DFT results

A freestanding sheet of GaInSe₃ was studied in DFT (PBE), where its cell length a equals 3.986 angstrom, its mean nearest-neighbor separation equals 2.524 angstrom, its distance between the outermost atomic planes equals 6.537 angstrom, its distance from gallium to the closest atom in its first coordination shell equals 2.360 angstrom and its distance from gallium to the furthest atom in its first coordination sphere equals 2.545 angstrom. Al₂In₆N₇As (Cm, monoclinic) was studied in PET-OMAD-S (machine-learned potential), where its Voigt–Reuss–Hill shear modulus equals 44.31 GPa and its E_VRH equals 118.6 GPa. Within r2SCAN meta-GGA, ordered Hf₀.₅Zr₀.₂₅Ti₀.₂₅O₂ (C222, orthorhombic) (ε_[001] = +1.6%, uniaxial) is found to have a mean atomic volume of 13 Å3/atom. Within r2SCAN meta-GGA, In3GaN4 (P3m1) (+1% biaxial strain in the (0001) plane) is found to have a calculated bandgap of 0.3 eV. Within PET-OMAD-S (machine-learned potential), ordered Cd₀.₇₅Mg₀.₂₅Se₀.₇₅Te₀.₂₅ (P3m1, trigonal) is found to have a lowest zone-center optical phonon frequency (negative if imaginary) of 26.45 1/cm. In₂Ba₃O₆ (I4/mmm, tetragonal) (-0.8% (100) biaxial strain) was studied in DFT-LDA, where its electron effective mass equals 0.30 m₀. A freestanding sheet of indium monochloride (InCl) was studied in DFT (PBE), where its mean in-plane stiffness (2D Young's modulus) equals 11.01 N/m. InBBi₂ (R3m, rhombohedral) was studied in DFT-LDA, where its formation energy from the elements equals 0.6 eV atom⁻¹. Mg2Hg3Te5 (Imm2) was studied in DFT (PBEsol), where its hole eff. mass (directional harmonic avg.) equals 0.101 m₀. α-PbO2-type tin(IV) oxide (Pbcn, orthorhombic) (ε_[100] = -0.75%, uniaxial) was studied in r2SCAN meta-GGA, where its distance from tin to the furthest atom in its first coordination sphere equals 2.105 angstrom and its avg. transverse strain εT equals 0.293 %. Within MACE-MPA-0 (machine-learned potential), ordered In₀.₅Ga₀.₅P₀.₇₅Sb₀.₂₅ (Amm2, orthorhombic) is found to have a bulk modulus of 62 GPa. Within PET-OMAD-S (machine-learned potential), GaScYN₃ (Cm, monoclinic) (-2% (001) biaxial strain) is found to have a strain energy per atom of 11.28 meV atom⁻¹ and an average of the two in-plane principal stresses (tension taken as positive) of -7.864 GPa.